Calculated properties

crystal & symmetry & functional & formation energy [eV per atom] \\
\hline
ruthenium palladium nickel germanide (RuPd$_2$NiGe$_2$) & No. 115 & PBEsol & -0.33 \\
silver copper sulfide & No. 194 & PBEsol & -0.05 \\